* intergranular diffusion of silver along the Σ3(111)[11̄0] symmetrical tilt boundary of bcc molybdenum: RPBE (remark: the same calculation in r2SCAN missed its lab check) substitutional Ag energy relative to the most stable Ag site there 0.00 eV, relative energy of the substitutional Ag–vacancy pair on Mo sites, referenced to the most stable Ag state there 0.86 eV, E(Ag interstitial or interstitialcy) − E(most stable Ag state there) 1.02 eV